Calculations on CrZrTaO6 (P42nm) with r2SCAN+U yield a modulus of rigidity of 106 GPa, an E of 275 GPa, a Poisson's ratio of 0.30, a crystal density of 6.72 g cm⁻³, an inverse volume compressibility of 222 GPa and a universal anisotropy factor AU of 1.5. Calculations on TaRh₂Zn (I4/mmm) with r²SCAN yield a modulus of rigidity of 94.1 GPa, an E of 249 GPa, a Poisson's ratio of 0.33, a crystal density of 12.9 g cm⁻³, an inverse volume compressibility of 238 GPa and a universal anisotropy factor AU of 0.89. With r2SCAN+rVV10, we obtain for Ge3AsTe6 (P21/m) a modulus of rigidity of 14.3 GPa, an E of 36.7 GPa, a Poisson's ratio of 0.29, a crystal density of 6.09 g cm⁻³, an inverse volume compressibility of 26.4 GPa and a universal anisotropy factor AU of 2.0. Calculations on C₁₄H₁₂MnN₂O₆ (P2₁/c) with r2SCAN+rVV10 yield a modulus of rigidity of 10.9 GPa, an E of 28.4 GPa, a Poisson's ratio of 0.30, a crystal density of 1.72 g cm⁻³, an inverse volume compressibility of 11.3 GPa and a universal anisotropy factor AU of 17.